Computed values

Calculations on monoclinic Cd4TeSe2S [#6] with Stillinger-Weber (force field) yield a formation energy referenced to the P3m1 phases of Cd2SeS and Cd2TeSe of 4.699 meV atom⁻¹.